- cubic diamond (C), Si–vacancy pair moving on the C sublattice, path: the lowest for long-range travel, charge -2: r²SCAN (remark: this method missed its lab check) migration barrier at a hydrostatic volumetric strain of -1.5% 7.939 eV, migration barrier at a hydrostatic volumetric strain of +1.5% 7.650 eV, minimum hopping barrier among orientations at ε_biaxial = -2% in the (001) plane 7.813 eV, minimum hopping barrier among orientations at ε_biaxial = +2% in the (001) plane 7.140 eV, migration energy at -1% strain under uniaxial stress along [110], most favorable orientation 7.667 eV, migration energy at +1% strain under uniaxial stress along [110], most favorable orientation 7.639 eV
- β-Ga2O3 in C2/m, B interstitial migration, path: the lowest for long-range travel along one line, charge +3: r²SCAN (remark: a rival form or path lies close; not checked against measurements) migration barrier at a hydrostatic volumetric strain of -1.5% 1.227 eV, migration barrier at a hydrostatic volumetric strain of +1.5% 1.201 eV, E_m at -2% biaxial (001) in-plane strain 1.416 eV, E_m at +2% biaxial (001) in-plane strain 1.002 eV, migration energy at -1% strain under uniaxial stress along [100] 1.273 eV, migration energy at +1% strain under uniaxial stress along [100] 1.154 eV
- anatase TiO2 in I41/amd, F migration by the interstitial mechanism, path: the lowest for long-range travel within one plane, charge +1: r²SCAN (remark: a rival form or path lies close; not checked against measurements) migration barrier at a hydrostatic volumetric strain of -1.5% 2.576 eV, migration barrier at a hydrostatic volumetric strain of +1.5% 2.557 eV, E_m at +2% biaxial (001) in-plane strain 2.493 eV, migration energy at -1% strain under uniaxial stress along [100], most favorable orientation 2.579 eV, migration energy at +1% strain under uniaxial stress along [100], most favorable orientation 2.547 eV
- wurtzite AlN in P63mc, Au interstitial migration, path: the lowest for long-range travel within one plane, charge -1: r²SCAN (remark: a rival form or path lies close; not checked against measurements) migration barrier at a hydrostatic volumetric strain of -1.5% 0.568 eV, migration barrier at a hydrostatic volumetric strain of +1.5% 0.461 eV, E_m at -2% biaxial (001) in-plane strain 0.581 eV, E_m at +2% biaxial (001) in-plane strain 0.445 eV, migration energy at -1% strain under uniaxial stress along [100], most favorable orientation 0.506 eV, migration energy at +1% strain under uniaxial stress along [100], most favorable orientation 0.500 eV
- wurtzite GaN in P63mc, Zn migration by the vacancy mechanism, path: the lowest for long-range travel within one plane, on Ga's site, paired with a vacancy of Ga, charge -4: r²SCAN (remark: the pair may not be bound; a rival form or path lies close; not checked against measurements) migration barrier at a hydrostatic volumetric strain of -1.5% 2.145 eV, migration barrier at a hydrostatic volumetric strain of +1.5% 2.231 eV, E_m at -2% biaxial (001) in-plane strain 2.062 eV, E_m at +2% biaxial (001) in-plane strain 2.302 eV, migration energy at -1% strain under uniaxial stress along [100], most favorable orientation 2.064 eV, migration energy at +1% strain under uniaxial stress along [100], most favorable orientation 2.140 eV
- cubic Y2O3 in Ia-3, C interstitial migration, path: the lowest for long-range travel, charge +4: r²SCAN (remark: a rival form or path lies close; not checked against measurements) migration barrier at a hydrostatic volumetric strain of -1.5% 1.998 eV, migration barrier at a hydrostatic volumetric strain of +1.5% 2.088 eV, minimum hopping barrier among orientations at ε_biaxial = -2% in the (001) plane 1.884 eV, minimum hopping barrier among orientations at ε_biaxial = +2% in the (001) plane 1.904 eV, migration energy at -1% strain under uniaxial stress along [110], most favorable orientation 1.993 eV, migration energy at +1% strain under uniaxial stress along [110], most favorable orientation 2.043 eV
- 4H-SiC in P63mc, B–vacancy pair moving on the Si sublattice, path: the lowest for long-range travel within one plane, charge 0: r²SCAN (remark: a rival form or path lies close; the supercell may bias an open shell's anisotropy; not checked against measurements) migration barrier at a hydrostatic volumetric strain of -1.5% 6.661 eV, migration barrier at a hydrostatic volumetric strain of +1.5% 6.068 eV, E_m at -2% biaxial (001) in-plane strain 6.863 eV, E_m at +2% biaxial (001) in-plane strain 5.795 eV, migration energy at -1% strain under uniaxial stress along [100], most favorable orientation 6.455 eV, migration energy at +1% strain under uniaxial stress along [100], most favorable orientation 6.174 eV
- C54 TiSi2 in Fddd, Ta migration by the vacancy mechanism, path: the lowest for long-range travel, on Ti's site, paired with a vacancy of Ti: PBEsol (remark: a rival form or path lies close; not checked against measurements) migration barrier at a hydrostatic volumetric strain of -1.5% 5.077 eV, migration barrier at a hydrostatic volumetric strain of +1.5% 4.819 eV, E_m at -2% biaxial (001) in-plane strain 5.140 eV, E_m at +2% biaxial (001) in-plane strain 4.639 eV, migration energy at -1% strain under uniaxial stress along [100] 4.970 eV, migration energy at +1% strain under uniaxial stress along [100] 4.909 eV
- rock-salt TiC, B–vacancy pair moving on the C sublattice, path: the lowest for long-range travel: PBEsol (remark: a rival form or path lies close; not checked against measurements) migration barrier at a hydrostatic volumetric strain of -1.5% 2.394 eV, migration barrier at a hydrostatic volumetric strain of +1.5% 2.165 eV, minimum hopping barrier among orientations at ε_biaxial = -2% in the (001) plane 2.415 eV, minimum hopping barrier among orientations at ε_biaxial = +2% in the (001) plane 1.945 eV, migration energy at -1% strain under uniaxial stress along [100], most favorable orientation 2.282 eV, migration energy at +1% strain under uniaxial stress along [100], most favorable orientation 2.207 eV
- InGaZnO4 (indium gallium zinc oxide) in P2/m, As interstitial migration, with its cations ordered, path: the lowest for long-range travel along one line, charge +3: r²SCAN (remark: a rival form or path lies close; not checked against measurements) migration barrier at a hydrostatic volumetric strain of -1.5% 1.496 eV, migration barrier at a hydrostatic volumetric strain of +1.5% 1.482 eV, E_m at -2% biaxial (001) in-plane strain 1.805 eV, E_m at +2% biaxial (001) in-plane strain 1.191 eV, migration energy at -1% strain under uniaxial stress along [100] 1.563 eV, migration energy at +1% strain under uniaxial stress along [100] 1.433 eV
- bixbyite In2O3 in Ia-3, K interstitial migration, path: the lowest for long-range travel, charge +1: r²SCAN (remark: a rival form or path lies close; not checked against measurements) migration barrier at a hydrostatic volumetric strain of -1.5% 1.895 eV, migration barrier at a hydrostatic volumetric strain of +1.5% 1.792 eV, minimum hopping barrier among orientations at ε_biaxial = -2% in the (001) plane 1.776 eV, minimum hopping barrier among orientations at ε_biaxial = +2% in the (001) plane 1.511 eV, migration energy at -1% strain under uniaxial stress along [110], most favorable orientation 1.862 eV, migration energy at +1% strain under uniaxial stress along [110], most favorable orientation 1.866 eV
- HfO2 in Pca21, Co migration by the interstitial mechanism, path: the lowest for long-range travel along one line, charge +3: r²SCAN (remark: a change of spin could lower the barrier; the supercell may bias an open shell's anisotropy; a doubtful electronic state; not checked against measurements) migration barrier at a hydrostatic volumetric strain of -1.5% 2.843 eV, migration barrier at a hydrostatic volumetric strain of +1.5% 2.900 eV, E_m at -2% biaxial (001) in-plane strain 2.722 eV, E_m at +2% biaxial (001) in-plane strain 3.051 eV, migration energy at -1% strain under uniaxial stress along [100] 2.816 eV, migration energy at +1% strain under uniaxial stress along [100] 2.946 eV
- Al in Fm-3m, Pt–vacancy pair moving on the Al sublattice, path: the lowest for long-range travel: PBEsol (remark: this method missed its lab check) migration barrier at a hydrostatic volumetric strain of -1.5% 1.101 eV, migration barrier at a hydrostatic volumetric strain of +1.5% 0.969 eV, minimum hopping barrier among orientations at ε_biaxial = +2% in the (111) plane 0.923 eV, migration energy at -1% strain under uniaxial stress along [100], most favorable orientation 1.063 eV, migration energy at +1% strain under uniaxial stress along [100], most favorable orientation 1.017 eV
- zinc-blende GaAs in F-43m, Ti–vacancy pair moving on the Ga sublattice, path: the lowest for long-range travel, charge -2: r²SCAN (remark: a rival form or path lies close; this method missed its lab check) migration barrier at a hydrostatic volumetric strain of -1.5% 1.859 eV, migration barrier at a hydrostatic volumetric strain of +1.5% 1.835 eV, minimum hopping barrier among orientations at ε_biaxial = -2% in the (001) plane 1.777 eV, minimum hopping barrier among orientations at ε_biaxial = +2% in the (001) plane 1.723 eV, migration energy at -1% strain under uniaxial stress along [110], most favorable orientation 1.830 eV, migration energy at +1% strain under uniaxial stress along [110], most favorable orientation 1.815 eV
- B4 ZnO, Mg interstitial migration, path: the lowest for long-range travel within one plane, charge +2: r²SCAN (remark: a rival form or path lies close; not checked against measurements) migration barrier at a hydrostatic volumetric strain of -1.5% 0.943 eV, migration barrier at a hydrostatic volumetric strain of +1.5% 0.887 eV, E_m at -2% biaxial (001) in-plane strain 0.912 eV, E_m at +2% biaxial (001) in-plane strain 0.898 eV, migration energy at -1% strain under uniaxial stress along [100], most favorable orientation 0.896 eV, migration energy at +1% strain under uniaxial stress along [100], most favorable orientation 0.895 eV
- θ-Al2O3, Cl interstitial migration, path: the lowest for long-range travel along one line, charge -1: r²SCAN (remark: a rival form or path lies close; not checked against measurements) migration barrier at a hydrostatic volumetric strain of -1.5% 0.460 eV, migration barrier at a hydrostatic volumetric strain of +1.5% 0.424 eV, E_m at -2% biaxial (001) in-plane strain 0.889 eV, E_m at +2% biaxial (001) in-plane strain 0.084 eV, migration energy at -1% strain under uniaxial stress along [100] 0.627 eV, migration energy at +1% strain under uniaxial stress along [100] 0.251 eV
- fluorite-type NiSi2, P–vacancy pair moving on the Si sublattice, path: the lowest for long-range travel: PBEsol (remark: not checked against measurements) migration barrier at a hydrostatic volumetric strain of -1.5% 1.338 eV, migration barrier at a hydrostatic volumetric strain of +1.5% 1.265 eV, minimum hopping barrier among orientations at ε_biaxial = -2% in the (001) plane 1.286 eV, minimum hopping barrier among orientations at ε_biaxial = +2% in the (001) plane 1.235 eV, migration energy at -1% strain under uniaxial stress along [100], most favorable orientation 1.304 eV, migration energy at +1% strain under uniaxial stress along [100], most favorable orientation 1.288 eV
- body-centered cubic W, Ag–vacancy pair moving on the W sublattice, path: the lowest for long-range travel: PBEsol (remark: this method missed its lab check) migration barrier at a hydrostatic volumetric strain of -1.5% 1.787 eV, migration barrier at a hydrostatic volumetric strain of +1.5% 1.738 eV, minimum hopping barrier among orientations at ε_biaxial = -2% in the (110) plane 1.679 eV, migration energy at -1% strain under uniaxial stress along [100], most favorable orientation 1.763 eV, migration energy at +1% strain under uniaxial stress along [100], most favorable orientation 1.749 eV
- alpha-Co, He interstitial migration, path: the lowest for long-range travel: RPBE (remark: a rival form or path lies close; this method missed its lab check) migration barrier at a hydrostatic volumetric strain of -1.5% 0.168 eV, migration barrier at a hydrostatic volumetric strain of +1.5% 0.146 eV, E_m at -2% biaxial (001) in-plane strain 0.081 eV, E_m at +2% biaxial (001) in-plane strain 0.217 eV, migration energy at -1% strain under uniaxial stress along [100], most favorable orientation 0.139 eV, migration energy at +1% strain under uniaxial stress along [100], most favorable orientation 0.154 eV
- β-Si3N4, Zr interstitial migration, path: the lowest for long-range travel along one line, charge +2: r²SCAN (remark: the supercell may bias an open shell's anisotropy; not checked against measurements) migration barrier at a hydrostatic volumetric strain of -1.5% 0.743 eV, migration barrier at a hydrostatic volumetric strain of +1.5% 0.758 eV, E_m at -2% biaxial (001) in-plane strain 0.838 eV, E_m at +2% biaxial (001) in-plane strain 0.658 eV, migration energy at -1% strain under uniaxial stress along [100], most favorable orientation 0.721 eV, migration energy at +1% strain under uniaxial stress along [100], most favorable orientation 0.681 eV
- alpha-CaF2, Cu–vacancy pair moving on the Ca sublattice, path: the lowest for long-range travel, charge -2: r²SCAN (remark: a rival form or path lies close; the supercell may bias an open shell's anisotropy; not checked against measurements) migration barrier at a hydrostatic volumetric strain of -1.5% 1.931 eV, migration barrier at a hydrostatic volumetric strain of +1.5% 1.758 eV, minimum hopping barrier among orientations at ε_biaxial = -2% in the (001) plane 1.845 eV, minimum hopping barrier among orientations at ε_biaxial = +2% in the (001) plane 1.611 eV, migration energy at -1% strain under uniaxial stress along [110], most favorable orientation 1.821 eV, migration energy at +1% strain under uniaxial stress along [110], most favorable orientation 1.808 eV
- c-Si, vanadium interstitial migration, path: the lowest for long-range travel, charge +2: r²SCAN (remark: this method missed its lab check) migration barrier at a hydrostatic volumetric strain of -1.5% 1.660 eV, migration barrier at a hydrostatic volumetric strain of +1.5% 1.515 eV, minimum hopping barrier among orientations at ε_biaxial = -2% in the (001) plane 1.664 eV, minimum hopping barrier among orientations at ε_biaxial = +2% in the (001) plane 1.434 eV, migration energy at -1% strain under uniaxial stress along [110], most favorable orientation 1.587 eV, migration energy at +1% strain under uniaxial stress along [110], most favorable orientation 1.540 eV
- rock-salt TiN in Fm-3m, O migration by the vacancy mechanism, path: the lowest for long-range travel, on N's site, paired with a vacancy of N: PBEsol (remark: a rival form or path lies close; not checked against measurements) migration barrier at a hydrostatic volumetric strain of -1.5% 3.423 eV, migration barrier at a hydrostatic volumetric strain of +1.5% 3.089 eV, minimum hopping barrier among orientations at ε_biaxial = +2% in the (001) plane 2.731 eV, migration energy at -1% strain under uniaxial stress along [100], most favorable orientation 3.250 eV, migration energy at +1% strain under uniaxial stress along [100], most favorable orientation 3.135 eV
- fcc Pt, Zr–vacancy pair moving on the Pt sublattice, path: the lowest for long-range travel: PBEsol (remark: a rival form or path lies close; this method missed its lab check) migration barrier at a hydrostatic volumetric strain of -1.5% 1.547 eV, migration barrier at a hydrostatic volumetric strain of +1.5% 1.433 eV, minimum hopping barrier among orientations at ε_biaxial = -2% in the (111) plane 1.429 eV, minimum hopping barrier among orientations at ε_biaxial = +2% in the (111) plane 1.284 eV, migration energy at -1% strain under uniaxial stress along [100], most favorable orientation 1.449 eV, migration energy at +1% strain under uniaxial stress along [100], most favorable orientation 1.389 eV
- diamond-cubic Ge in Fd-3m, Pt migration by the interstitial mechanism, path: the lowest for long-range travel, charge 0: r²SCAN (remark: this method missed its lab check) migration barrier at a hydrostatic volumetric strain of -1.5% 0.485 eV, migration barrier at a hydrostatic volumetric strain of +1.5% 0.522 eV, minimum hopping barrier among orientations at ε_biaxial = -2% in the (001) plane 0.443 eV, minimum hopping barrier among orientations at ε_biaxial = +2% in the (001) plane 0.503 eV, migration energy at -1% strain under uniaxial stress along [110], most favorable orientation 0.466 eV, migration energy at +1% strain under uniaxial stress along [110], most favorable orientation 0.488 eV
- monoclinic ZrO2 in P21/c, Ga interstitial migration, path: the lowest for long-range travel along one line, charge +1: r²SCAN (remark: a rival form or path lies close; not checked against measurements) migration barrier at a hydrostatic volumetric strain of -1.5% 2.819 eV, migration barrier at a hydrostatic volumetric strain of +1.5% 2.510 eV, E_m at +2% biaxial (001) in-plane strain 2.655 eV, migration energy at -1% strain under uniaxial stress along [100] 2.600 eV, migration energy at +1% strain under uniaxial stress along [100] 2.719 eV
- rock-salt TaC in Fm-3m, O migration by the interstitial mechanism, path: the lowest for long-range travel: PBEsol (remark: not checked against measurements) migration barrier at a hydrostatic volumetric strain of -1.5% 0.849 eV, migration barrier at a hydrostatic volumetric strain of +1.5% 0.894 eV, E_m at -2% biaxial (001) in-plane strain 0.902 eV, E_m at +2% biaxial (001) in-plane strain 0.987 eV, migration energy at -1% strain under uniaxial stress along [100] 0.884 eV, migration energy at +1% strain under uniaxial stress along [100] 0.901 eV
- zinc-blende InP, Cl interstitial migration, path: the lowest for long-range travel, charge +1: r²SCAN (remark: this method missed its lab check) migration barrier at a hydrostatic volumetric strain of -1.5% 1.130 eV, migration barrier at a hydrostatic volumetric strain of +1.5% 1.089 eV, minimum hopping barrier among orientations at ε_biaxial = -2% in the (001) plane 1.092 eV, minimum hopping barrier among orientations at ε_biaxial = +2% in the (001) plane 1.061 eV, migration energy at -1% strain under uniaxial stress along [110], most favorable orientation 1.115 eV, migration energy at +1% strain under uniaxial stress along [110], most favorable orientation 1.146 eV
- B1 ZrN, F interstitial migration, path: the lowest for long-range travel: PBEsol (remark: not checked against measurements) migration barrier at a hydrostatic volumetric strain of -1.5% 1.961 eV, migration barrier at a hydrostatic volumetric strain of +1.5% 1.761 eV, minimum hopping barrier among orientations at ε_biaxial = -2% in the (001) plane 1.674 eV, minimum hopping barrier among orientations at ε_biaxial = +2% in the (001) plane 1.190 eV, migration energy at -1% strain under uniaxial stress along [100], most favorable orientation 1.663 eV, migration energy at +1% strain under uniaxial stress along [100], most favorable orientation 1.680 eV
- Cu in Fm-3m, Au migration by the vacancy mechanism, path: the lowest for long-range travel, on Cu's site, paired with a vacancy of Cu: PBEsol (remark: a rival form or path lies close; this method missed its lab check) migration barrier at a hydrostatic volumetric strain of -1.5% 0.840 eV, migration barrier at a hydrostatic volumetric strain of +1.5% 0.813 eV, minimum hopping barrier among orientations at ε_biaxial = -2% in the (111) plane 0.812 eV, minimum hopping barrier among orientations at ε_biaxial = +2% in the (111) plane 0.749 eV, migration energy at -1% strain under uniaxial stress along [100], most favorable orientation 0.799 eV, migration energy at +1% strain under uniaxial stress along [100], most favorable orientation 0.771 eV
- Rh in Fm-3m, W migration by the vacancy mechanism, path: the lowest for long-range travel, on Rh's site, paired with a vacancy of Rh: PBEsol (remark: a rival form or path lies close; this method missed its lab check) migration barrier at a hydrostatic volumetric strain of -1.5% 2.351 eV, migration barrier at a hydrostatic volumetric strain of +1.5% 2.244 eV, minimum hopping barrier among orientations at ε_biaxial = -2% in the (111) plane 2.342 eV, minimum hopping barrier among orientations at ε_biaxial = +2% in the (111) plane 2.153 eV, migration energy at -1% strain under uniaxial stress along [100], most favorable orientation 2.251 eV, migration energy at +1% strain under uniaxial stress along [100], most favorable orientation 2.175 eV
- cubic BAs in F-43m, Cl migration by the interstitial mechanism, path: the lowest for long-range travel, charge +1: r²SCAN (remark: not checked against measurements) migration barrier at a hydrostatic volumetric strain of -1.5% 1.642 eV, migration barrier at a hydrostatic volumetric strain of +1.5% 1.592 eV, minimum hopping barrier among orientations at ε_biaxial = -2% in the (001) plane 1.317 eV, minimum hopping barrier among orientations at ε_biaxial = +2% in the (001) plane 1.418 eV, migration energy at -1% strain under uniaxial stress along [110], most favorable orientation 1.659 eV, migration energy at +1% strain under uniaxial stress along [110], most favorable orientation 1.649 eV